First-principles data

| Formula | Space group | Theory | Tuned share of exact exchange at short range [%] | Spread of the Wannier function that it's tuned on [Å²] |
|---|---|---|---|---|
| Y(NO3)3 | P21/c | an optimally tuned hybrid (PBE-based) | 36.3 | 1.67 |
| SrBi2O6 | P-31m | an optimally tuned hybrid (PBE-based) | 19.9 | 3.09 |
| Ruddlesden-Popper Sr2TiO4 | - | an optimally tuned hybrid (PBE-based) | 23.2 | 1.35 |
| ZnAl2GeN4 | I-42m | an optimally tuned hybrid (PBE-based) | 24.1 | 1.57 |
| Zr3WN6 | Cmc21 | an optimally tuned hybrid (PBE-based) | 13.4 | 2.08 |
| Li2Ta4O11 | R-3c | an optimally tuned hybrid (PBE-based) | 26.0 | 1.09 |
| LaAgZnAs2 | P3m1 | an optimally tuned hybrid (PBE-based) | 20.5 | 4.12 |
| Bi2(SeO4)(TeO3)2 | C2/c | an optimally tuned hybrid (PBE-based) | 22.2 | 1.01 |
| Bi7Ta3O18 | P1 | an optimally tuned hybrid (PBE-based) | 17.2 | 1.76 |
| SnSi2O6 | C2/c | an optimally tuned hybrid (PBE-based) | 33.3 | 0.85 |
| SrS3 | Aea2 | an optimally tuned hybrid (PBE-based) | 36.6 | 3.64 |
| NaAg4F5 | I4/m | an optimally tuned hybrid (PBE-based) | 39.9 | 0.71 |
| CuAu2NbTe4 | P-42m | an optimally tuned hybrid (PBE-based) | 22.3 | 3.35 |
| Zn2Si2As3P | C2 | an optimally tuned hybrid (PBE-based) | 26.0 | 3.32 |
| Ba2SrZn2P4 | C2/m | an optimally tuned hybrid (PBE-based) | 20.0 | 3.79 |
| Ag2CuNbTe4 | P-42m | an optimally tuned hybrid (PBE-based) | 23.7 | 3.31 |